crystal; space group; case; functional; remark; result; measured
Na3As; P63/mmc; on the lattice of Na3Sb; r²SCAN; -; calculated lowest direct bandgap 0.304 eV; -
titanium(IV) oxide-II; -; under +5.4% shear between [001] and [100]; r²SCAN; -; "lowest q = 0 optical phonon frequency ν_opt (minus sign if imaginary) 143.2 cm^-1; ⟨ε_∞⟩ 6.716; long-wavelength refractive index n_∞ averaged over polarisation directions 2.592"; "unstrained TiO2 (anatase, I41/amd): refractive index 2.6 (at 589 nm, single listed index); unstrained TiO2 (rutile, P42/mnm): electronic permittivity 7.37 (weighted mean over directions)"
Ga3 Ti1 V2; Cmmm, No. 65; -; PET-OMAD-S (machine-learned potential); -; lowest q = 0 optical phonon frequency ν_opt (minus sign if imaginary) 166.7 cm^-1; -
Ir3Ni2; C2/m; -; PBEsol+DMFT; -; "largest long-lived d-shell local moment in the paramagnetic state 0.124 μB; maximum instantaneous local moment of a d shell 1.055 μB; mass enhancement m*/m 1.248"; -
Ag2TiCl6; R-3; -; AM05; doubtful; m_e* 1.74 m_e; -
La2 Mg1 N1 Zn1; P4/mmm, No. 123; under an applied pressure of 3 GPa; LDA; -; DOS within ~0.2 eV of E_F 0.671 states/eV per atom; -
As1 Bi1 Lu4 P1 Sb1; P2/m, No. 10; -; HSE06; -; ΔE_f -1.37 eV per atom; -
Cr1 F6 Zn1; R-3, No. 148; ε_[0001] = -2.4%, uniaxial; HSE06; -; "maximum site-projected spin moment 1.733 μB; E(ε) − E(0) 1.450 meV atom⁻¹; σ_uniaxial (tensile > 0) -1.461 GPa"; -
Ge2 S1 Se2 Te1; P3m1, No. 156; -; rVV10; -; ΔE_f -0.09 eV per atom; -
Cu2SiSe3; Imm2; at 1 GPa; PBEsol; -; calculated E_g 0.00 eV; -
BaSe (barium monoselenide); P6₃/mmc, No. 194; -; MS-PBEl; -; ΔE_f -2.11 eV per atom; BaSe (Fm-3m): formation enthalpy -89 kcal/mol (298.15 K)
Y3ZnHgIn; I4/mmm; -; r²SCAN; -; "crystal density 7.176 g/cm^3; avg. NN distance r_NN 3.162 angstrom; cell length a 5.138 angstrom; lattice parameter c 22.70 angstrom; average bond length from Zn to its 14 closest atoms 3.371 angstrom; average bond length from Hg to its 14 closest atoms 3.374 angstrom"; -
Ir1 Y1; P6₃/mmc, No. 194; -; PET-OMat-S (machine-learned potential); -; "elastic stiffness coefficient c44 40.78 GPa; Poisson's ratio (Voigt–Reuss–Hill average) 0.332; polycrystalline longitudinal sound velocity 4.009 km/s; polycrystalline transverse sound velocity 2.010 km/s; Debye temperature (elastic) 235.7 K"; -
Be1 Te2 Zn1; P3m1, No. 156; -; r²SCAN; -; ΔE_f -0.48 eV per atom; -
cinnabar-type mercury(II) selenide; -; -; sX-LDA; -; calculated lowest direct bandgap 1.398 eV; HgSe (F-43m): band gap 0.0 eV (zero-gap material)
Ag2 Li1 Sb1; P6₃/mmc, No. 194; -; vdW-DF-cx; -; mean atomic volume 20.1 Å³ per atom; -
Sc₂O₂S (scandium oxysulphide); P-3m1, No. 164; ε_[0001] = -4.5%, uniaxial; r²SCAN; -; average lateral strain 1.365 %; -
Br1 Cl5 Cs2 Ge1; I4mm, No. 107; -; vdW-DF-cx; -; calculated lowest direct bandgap 1.966 eV; -
As1 Ca1 La1 Te1; R3m, No. 160; -; PBEsol; without LO-TO splitting; highest-frequency Γ mode without LO–TO splitting 203 cm^-1; -
La1 Pd1 Pt4; Cmmm, No. 65; -; PBEsol; -; ΔE_f -0.69 eV per atom; -
Li1 O6 Sc2 Ta1; P2₁/c, No. 14; -; PBEsol; without LO-TO splitting; highest-frequency Γ mode without LO–TO splitting 771 cm^-1; -
Rb2InScS4; P2/m; -; r²SCAN+D3(BJ)-ATM; without LO-TO splitting; highest-frequency Γ mode without LO–TO splitting 309 cm^-1; -
Nb1 Pt1 Si1; Pnma, No. 62; -; LDA; -; DOS within ~0.4 eV of E_F 0.577 states/eV per atom; -
Au1 Bi1 O1 Se1; Cmme, No. 67; in the unit cell of AuBiOS; HSE06; without LO-TO splitting; highest-frequency Γ mode without LO–TO splitting 427 cm^-1; -
B6 Mn1 Ti2; R-3m, No. 166; -; vdW-DF-cx; -; "DOS within ~0.2 eV of E_F 0.460 states/eV per atom; spin polarisation of the electronic states near the Fermi level 42.40 %; maximum site-projected spin moment 2.187 μB"; -
As2 Cd1 Mg1 P2 Sn2; P1, No. 1; +3% strain along the [100] axis, no transverse cell relaxation; PBEsol; -; "E(ε) − E(0) 5.732 meV atom⁻¹; σ_uniaxial (tensile > 0) 2.307 GPa"; -
Cd2 Mg1 S4 Zn1; R3m, No. 160; -; PBEsol; -; Debye temperature (elastic) 262.1 K; -
K3RbZnAs2; R3m; -; PBEsol; -; "elastic stiffness coefficient c13 6.53 GPa; elastic stiffness coefficient c33 39.88 GPa; elastic stiffness coefficient c44 4.58 GPa; Poisson's ratio (Voigt–Reuss–Hill average) 0.288; polycrystalline longitudinal sound velocity 3.111 km/s; polycrystalline transverse sound velocity 1.697 km/s"; -
GeSe₂ (germanium(IV) selenide); I-42d, No. 122; -; PBEsol; -; "lowest q = 0 optical phonon frequency ν_opt (minus sign if imaginary) 46.59 cm^-1; ⟨ε_∞⟩ 8.171; long-wavelength refractive index n_∞ averaged over polarisation directions 2.859; birefringence n_∥ − n_⊥ relative to the optic axis 0.098"; GeSe2 (phase not stated): refractive index 2.83 (at 589 nm, middle principal value)
MgGa₂S₄ (magnesium gallium sulfide); P-42m, No. 111; -; PBEsol+D3(BJ)-ATM; -; low-frequency dielectric constant 8.6; -
Cu1 Sn1 Sr1; P6₃/mmc, No. 194; -; optB88-vdW; -; "DOS within ~0.2 eV of E_F 0.964 states/eV per atom; polycrystalline shear modulus in the Voigt-Reuss-Hill approximation 17.96 GPa; E_Hill 47.09 GPa; elastic stiffness coefficient c11 80.06 GPa; elastic stiffness coefficient c12 39.26 GPa; elastic stiffness coefficient c13 33.16 GPa"; -
La1 Sn1 Zn1; I4/mmm, No. 139; -; SevenNet-0 (machine-learned potential); -; bulk modulus K 53 GPa; -